Computed values

## Ta4Al23 (space group P63/mmc), on the lattice of V4Al23
GGA-PBEsol results
remark: without LO-TO splitting
highest phonon wavenumber at q = 0 (without LO–TO splitting): 482 cm-1

## MgS2 (space group Pa-3)
GGA-PBEsol results
remark: without LO-TO splitting
highest phonon wavenumber at q = 0 (without LO–TO splitting): 490 cm-1

## Cd3Fe4Ge (space group P4/mmm)
PET-OMat-S (machine-learned potential) results
remark: without LO-TO splitting
highest phonon wavenumber at q = 0 (without LO–TO splitting): 233 cm-1

## CuYTe2 (space group P-3m1)
PET-OMat-S+D3(BJ) (machine-learned potential) results
remark: without LO-TO splitting
highest phonon wavenumber at q = 0 (without LO–TO splitting): 185 cm-1

## In3Te4 (space group C2/m)
PET-OMat-S (machine-learned potential) results
remark: without LO-TO splitting
highest phonon wavenumber at q = 0 (without LO–TO splitting): 147 cm-1

## MnMo2Ti (space group F-43m)
PET-OMat-S (machine-learned potential) results
remark: without LO-TO splitting
highest phonon wavenumber at q = 0 (without LO–TO splitting): 276 cm-1

## PdNb3 (space group Pm-3n)
HSE06 hybrid DFT results
remark: without LO-TO splitting
highest phonon wavenumber at q = 0 (without LO–TO splitting): 298 cm-1

## SbGa3Se4Te2 (space group Cm)
PET-OMAD-S+D3(BJ) (machine-learned potential) results
remark: without LO-TO splitting
highest phonon wavenumber at q = 0 (without LO–TO splitting): 270 cm-1